Simulation summary

Within r²SCAN+SOC, Hf₂BiN [P6₃/mmc] is found to have an electronic DOS in a window of about ±0.2 eV centered on the Fermi energy of 0.397 states/eV per atom.
WH [P6₃/mmc] (-4.5% (0001) biaxial strain) was studied in LAK, where its electronic DOS in a window of about ±0.2 eV centered on the Fermi energy equals 0.424 states/eV per atom, its mean Fermi speed equals 5.040 10⁵ m/s, its strain energy equals 70.80 meV atom⁻¹ and its average in-plane normal stress (+ tensile, − compressive) equals -28.57 GPa.
Within r2SCAN, WIr [P4/mmm] is found to have an a-axis length of 2.757 Å, a c-axis length of 3.916 Å, a theoretical density of 20.98 g cm⁻³ and an avg. NN distance r_NN of 2.757 Å.
Mg₂HgSTe₂ [Imm2] was studied in r2SCAN, where its lowest Γ-point phonon frequency excluding acoustic modes (imaginary reported as negative) equals 22.68 cm^-1.
Ra₃Sr₃Te₂O₄ [P-1] was studied in PBEsol, where its Debye temperature derived from elastic moduli equals 153.4 K.
Within r2SCAN, Hf₃Co₄Zn [R-3m] is found to have a net magnetization of 0.27 μB/atom.
Ti₂MoAlC₂ [P3m1] was studied in PBEsol, where its lowest Γ-point phonon frequency excluding acoustic modes (imaginary reported as negative) equals 71.75 cm^-1, its basal-plane ρ_e-ph at 300 K equals 31.89 uOhm cm, its phonon-induced electrical resistivity in the c direction at 300 K equals 85.14 uOhm cm, its total EPC strength λ equals 0.303 and its electronic mean free path at T = 300 K equals 5.996 nm.
Pb3SrO4 [Pm-3m] was studied in SevenNet-l3i5 (machine-learned potential), where its isotropic shear modulus μ (Hill approximation) equals 36.03 GPa, its E_VRH equals 94.18 GPa, its elastic stiffness constant C11 equals 140.0 GPa, its elastic stiffness constant C12 equals 52.06 GPa, its elastic stiffness constant C44 equals 31.52 GPa and its max. Γ phonon freq. (computed cell) equals 209.2 cm^-1.
ordered Ga₂Se₀.₅Te₂.₅ [R-3m] was studied in optB88-vdW, where its calculated bandgap energy equals 0.00 eV.
Within r²SCAN+D3(BJ), Sc2S3 [R-3] (at 0.5 GPa) is found to have an ε(0) of 18.1.
Within HSE06, PbO₂ [C2/m] (at 12 GPa) is found to have a calculated bandgap energy of 0.00 eV. In the lab, PbO2 (β, P42/mnm) at ambient pressure shows an optical gap of 1.7 eV.
Within PBEsol, Au2GaSb [R3m] is found to have an a-axis length of 3.890 Å, a c-axis length of 19.12 Å, a theoretical density of 11.64 g cm⁻³ and an avg. NN distance r_NN of 2.695 Å.